Simulation summary

trigonal Ag2ScInO4 (P-3m1), Sr substituting for Ag (SrAg), in equilibrium with the competing phases the host would decompose into by r2SCAN with HSE06 band edges -> formation energy (E_F = E_g/2) 1.84 eV
beta-lead(II) oxide (Pbcm), interstitial Li (Li(i)), growth conditions giving the lowest defect formation energy by r2SCAN+rVV10 with HSE06 band edges -> formation energy (E_F = E_g/2) 0.93 eV
rhombohedral SrAl2Sb2O7 (R32), vacancy on the O sublattice (VO), Wyckoff position 18f (-0.0, 0.61, 0.07), at the chemical potential limit most favorable to the defect by r2SCAN with HSE06 band edges (remark: further charges may be stable) -> formation energy (E_F = E_g/2) 2.54 eV
orthorhombic calcium magnesium silicide (CaMgSi) (Pnma), La substituting for Ca (LaCa), growth conditions giving the lowest defect formation energy by r2SCAN with HSE06 band edges -> formation energy (E_F = E_g/2) 0.20 eV